First-principles data

We ran HSE06-D3(BJ) on r2SCAN+rVV10 geometries on one N atom on suspended monolayer hexagonal BN with a single B vacancy, its 3 rim atoms substituted with O (remark: r2SCAN+rVV10 missed the one such barrier measured; the highest hop lies on one face, not in the crossing; the atom probably desorbs more easily than it passes; the top is a crossing of two spin states, not a saddle; changing places with one of the sheet's atoms may be far easier; a lower state that displaces an atom of the sheet isn't counted; partly strain, at r2SCAN+rVV10's lattice constant) and found that its barrier to pass through the sheet from its deepest site is 1.44 eV.

We ran rev-vdW-DF2 on r2SCAN+rVV10 geometries on a single Nb atom adsorbed on a free-standing 1H-MoS₂ monolayer containing one substitutional Re at one Mo site (remark: not checked against measurements; assumes that the spin changes freely; a lower state that displaces an atom of the sheet isn't counted) and found that its penetration barrier through the sheet from the most stable site is 2.84 eV.

When one Cr atom on free-standing pristine graphene sheet under 4% biaxial tension is calculated with rev-vdW-DF2 on r2SCAN+rVV10 geometries (remark: not checked against measurements; assumes that the spin changes freely), the penetration barrier through the sheet from the most stable site is 5.77 eV.

We ran r2SCAN+rVV10 on one Cr atom on free-standing pristine monolayer 1H-WSe2, at 6% biaxial tension (remark: not checked against measurements; the top is a crossing of two electronic states) and found that its penetration barrier through the sheet from the most stable site is 1.33 eV.

We ran rev-vdW-DF2 on r2SCAN+rVV10 geometries on In adatom on a free-standing 1H-MoTe₂ monolayer with a V_Te2 column vacancy (top and bottom Te of the same column missing) (remark: not checked against measurements; the top is a crossing of two electronic states; assumes that the spin changes freely; leaving the opening costs more; at its deepest site the atom has taken the place of one Mo, which it pushed off) and found that its penetration barrier through the sheet from the most stable site is 1.13 eV.

We ran HSE06+rVV10 on r2SCAN+rVV10 geometries on one V atom on a free-standing octahedral (1T) SnS₂ monolayer missing one S atom from its upper face (remark: not checked against measurements; assumes that the spin changes freely; a lower state that displaces an atom of the sheet isn't counted) and found that its penetration barrier through the sheet from the most stable site is 1.93 eV.